DFT results

* CdZnS2 (P3m1), (11-20) surface, 3.9 Å film: HSE06@PBE calculated Eg (direct) 3.735 eV
* GeSi5 (P2/m), Al dopant on a Ge site (Al_Ge), substituted fraction x = 1/4: DFT (PBEsol) (remark: doubtful) c-axis length 9.518 Å